First-principles data

We ran DFT-LDA on LaPd4Zn2 (I4/mmm) and found that its DOS within ~0.2 eV of E_F is 0.396 states/eV per atom. We ran HSE on Zr3N (R-3c) and found that its DOS within ~0.2 eV of E_F is 0.613 states/eV per atom. We ran r²SCAN on rock-salt niobium carbide (uniaxial strain ε = +0.75% along [111]) and found that its DOS within ~0.2 eV of E_F is 0.354 states/eV per atom, its mean carrier speed at the Fermi energy is 8.381 10⁵ m/s, its strain energy E_s is 0.827 meV per atom and its uniaxial tensile stress (negative in compression) is 3.328 GPa. When AlCaPdSi₂ (I-4m2) is calculated with MS0, the DOS within ~0.2 eV of E_F is 0.214 states/eV per atom. We ran r²SCAN on Ca2Cu3Sb (R-3m) (on the lattice of Ca2Pd3Sb) and found that its DOS within ~0.2 eV of E_F is 0.483 states/eV per atom, its direction-averaged Drude plasma frequency is 4.373 eV, its Drude plasma frequency for light polarized in the basal plane is 3.615 eV, its ω_p ∥ c is 5.588 eV, its ρ_0λ averaged over transport directions is 16.03 10⁻¹⁶ Ω m² and its ρ_0λ within the basal plane is 21.14 10⁻¹⁶ Ω m². We ran DFT-LDA on AlLu₃ (Pm-3m) (using the La₃Al cell parameters) and found that its DOS within ~0.2 eV of E_F is 0.967 states/eV per atom and its mean carrier speed at the Fermi energy is 3.588 10⁵ m/s. We ran TM on rock-salt lanthanum monoxide (biaxially strained by -1.5% in the (001) plane) and found that its DOS within ~0.2 eV of E_F is 0.481 states/eV per atom, its mean carrier speed at the Fermi energy is 7.321 10⁵ m/s, its strain energy E_s is 7.999 meV per atom and its average in-plane stress (tensile positive) is -4.979 GPa. When CoHfZn (Cmcm) is calculated with r²SCAN+SOC, the DOS within ~0.2 eV of E_F is 0.494 states/eV per atom.